DFT results

- cubic CoSi (space group P213), N atoms dispersed at random in the lattice interstices, c = 12.0/100 per lattice site, FM starting guess, static ions, averaged over current directions: LDA + Kubo-Greenwood on PBEsol geometries (remark: not checked against measurements; unreliable and perhaps mostly an artifact, as the method gives even the perfect crystal a sizable resistivity; the host has few or slow carriers, so it may be off severalfold; not fully relaxed) single-spin-channel residual resistivity ρ0 (spin parallel to the initial magnetisation) 680 μΩ-cm, spin-down residual resistivity (spin antiparallel to the initial moments) 670 μΩ-cm
- hexagonal VSi2 (space group P6222), anti-site disordering, long-range order 0.50, with 1 for full order and 0 for random, initialized ferromagnetically, frozen ions, averaged over crystal directions: PBEsol + Kubo-Greenwood (remark: not checked against measurements; the host has few or slow carriers, so it may be off severalfold; the lattice partly rebuilt itself on relaxing; a cell changed shape, which a film might not allow) single-spin-channel residual resistivity ρ0 (spin parallel to the initial magnetisation) 390 μΩ-cm, spin-down residual resistivity (spin antiparallel to the initial moments) 390 μΩ-cm